Calculated properties

magnesium ferrite (MgFe2O4) [Imma]; HSE06 hybrid DFT; computed minimum vertical gap between the valence and conduction bands: 3.15 eV
Cs3RbAu2Sb2 [Pm]; r²SCAN+rVV10; Bader volume averaged over Cs sites: 40.2 Å3; Bader volume averaged over Rb sites: 31.5 Å3; Bader volume averaged over Au sites: 35.3 Å3; Bader volume averaged over Sb sites: 47.9 Å3